compound & system & functional & remark & result \\
\hline
reaction Mo(N(CH3)2)4* → Mo(N(CH3)2)3* + N(CH3)2* on Si-terminated tetragonal MoSi2(112) precovered with 4.8 CH3 per nm² & simulation cell of 1.65 nm² in the surface plane & r2SCAN+rVV10//rev-vdW-DF2 & the same calculation in rev-vdW-DF2 missed its lab check on clean surfaces' barriers; the surface itself rearranges; the layer rearranges into a higher form than its reference, and a lower one may exist; DFT didn't follow the whole path & E_a from the adsorbed reactant 2.37 eV; transition-state energy relative to the gas-phase reactant 1.50 eV \\
reaction Ti(Cp)* → Ti(cyclo[CCHCHCHCH])* + H* on Si/Ti-terminated Ti5Si3(0001) & - & rev-vdW-DF2 & this method missed its lab check & E_a from the adsorbed reactant 0.77 eV \\
elementary step (CH3)2NNH2* → CH3N(CH2)NH2* + H* on the Ru(0001) surface precovered by 1.9 chd nm⁻² & 1.59 nm² cell, chd: 1,3-cyclohexadiene & optB88-vdW//rev-vdW-DF2 & the same calculation in rev-vdW-DF2 missed its lab check on clean surfaces' barriers & E_a from the adsorbed reactant 0.64 eV \\
the reaction Ta(CH3)NCl2* → Ta(CH3)Cl2* + N* on N-terminated ε-TaN(10-11) & - & rev-vdW-DF2 & this method missed its lab check; the saddle has no imaginary mode on a rigid slab & E_a from the adsorbed reactant 1.16 eV \\